Calculations on Si: silicon with 2 Pd and 1 H added, in charge state +1, structure 787cc8 with PBEsol yield an E − E_start of 0.04 eV.